First-principles data

With PBEsol ΔSCF on r2SCAN+rVV10 geometries, we obtain for an S atom (bonded to H and C, and to Ga of the surface; donating an H bond to O) of intact adsorbed EtSH on bare β-Ga2O3 (010) surface (coverage 0.73 per nm²) (remark: its lab check passed, but had no case like this; the surface is metastable, as it has a lower form; at best metastable, as a reacted form is lower) a BE(S 2p3/2) relative to E_vac of the surface prior to adsorption (single-line experimental calibration) of 169.63 eV.
With r2SCAN ΔSCF on r2SCAN+rVV10 geometries, we obtain for an S atom (bonded to H and C, and to Ti of the surface; donating an H bond to O) of intact adsorbed BuSH on TiO2(101) (anatase, clean surface) (coverage 0.86 per nm²) (remark: its lab check passed, but had no case like this) a BE(S 2p3/2) relative to E_vac of the surface prior to adsorption (single-line experimental calibration) of 168.88 eV.
Calculations on an S atom (bonded to H and C, and to Al of the surface) of intact adsorbed EtSH on bare a-Al2O3 surface (coverage 0.90 per nm²) with r2SCAN ΔSCF on r2SCAN+rVV10 geometries (remark: its lab check passed, but had no case like this; one small patch, and a learned potential made the glass; at best metastable, as a reacted form is lower) yield a BE(S 2p3/2) relative to E_vac of the surface prior to adsorption (single-line experimental calibration) of 170.36 eV.
Calculations on an S atom (bonded to 2 H, and to Hf of the surface; donating 2 H bonds to O) of intact adsorbed H2S on surface-hydroxylated m-HfO2(001) (7.6 OH_br/nm²) (coverage 0.95 per nm²) with HSE06 ΔSCF on r2SCAN+rVV10 geometries (remark: its lab check passed, but had no case like this) yield a BE(S 2p3/2) relative to E_vac of the surface prior to adsorption (single-line experimental calibration) of 168.89 eV.
With r2SCAN ΔSCF on r2SCAN+rVV10 geometries, we obtain for an S atom (in C4H9S; bonded to C, and to 2 Si of the surface) of reacted BuSH (split into C4H9S (on Si) and H (on Si)) on bare Pnma-NiSi(010) (shortest cell edge along b) (coverage 0.89 per nm²) (remark: its lab check passed, but had no case like this; the thin slab distorts; the surface is metastable, as it has a lower form; other products may be lower) a S 2p3/2 core-level binding energy relative to E_F (calibrated against one experimental peak) of 162.76 eV.